DFT results

BiSiTe$_3$ in R$\bar{3}$, substitutional iodine on the tellurium site / DD-RSH-CAM (remark: further charges may be stable) / transition level above valence band (+1/-1): 1.14 eV / transition level below conduction band (+1/-1): 0.09 eV